Computed values

compound & space group & case & functional & result \\
\hline
CrTiTaC3 & Imm2 & on the lattice of CrZrTaC3 & r2SCAN & DOS near EF (about ±0.2 eV) 0.253 states/eV per atom; spin polarization ratio near the Fermi energy 35.13 %; maximum site-projected spin moment 2.671 μB \\
Sc4PdCu2Ga & R-3m & -1% biaxial strain in the (11-20) plane & PET-OMAD-S (machine-learned potential) & strain energy Es 1.958 meV/atom; average in-plane stress (tensile positive) -1.838 GPa \\
MgCd₃Zn₂Se₆ & P3m1 & - & PBEsol & harmonic mean of the directional hole effective masses 0.281 m₀; polycrystalline shear modulus in the Voigt-Reuss-Hill approximation 17.18 GPa; aggregate Young's modulus Y (VRH) 46.61 GPa; elastic tensor component C11 76.19 GPa; elastic tensor component C12 43.22 GPa \\
ordered Sn₁.₅Si₁.₅C₄ & R3m & - & r2SCAN & unit-cell parameter a 3.256 Å; lattice parameter c 55.91 Å; ρ 5.207 g/cm3; average nearest-neighbor distance 1.897 Å; shortest C nearest-neighbour distance 1.585 Å; longest C–neighbour distance in the first coordination sphere 2.206 Å \\